| Formula | Symmetry | Case | Method | Total magnetic moment per atom [μB/atom] |
|---|---|---|---|---|
| Cr2Ba3O6 | No. 139 | - | r²SCAN | 0.55 |
| Ir4Mo2NbTaSi4 | No. 6 | biaxial ε∥ = -2.4%, (001) plane | rSCAN | 0.10 |
| CrOBr | - | sheet, +1.5% biaxial strain in its plane | PBE+U | 1.00 |
| Ag3PtGd3 | No. 148 | - | PBE+U | 3.16 |
| TiCrN2 | P-3m1 | +1% biaxial strain in the (0001) plane | PBE | 0.60 |
| Nb2TiVO8 | Cm | +1.5% uniaxial strain along [001], other dimensions held | PBE | 0.19 |
| B2 NiMn | Pm-3m | at 20 GPa | rSCAN | 2.26 |
| ReMo2WS8 | No. 156 | biaxial ε∥ = -1%, (0001) plane | PBE+D3(BJ) | 0.00 |